ωB97M-V/SMD//B3LYP-D4 with no outer waters gives aqueous [SnCl2(OH)3(H2O)]⁻ (octahedral, singlet) a smallest Sn–Cl Wiberg bond index (WBI) of 0.56, a greatest Wiberg index W(Sn–Cl) of 0.61, a lowest Sn–OH Wiberg bond index of 0.57, a largest Wiberg index between tin and any coordinated OH⁻ of 0.58 and a Sn–OH2 Wiberg bond index of 0.23.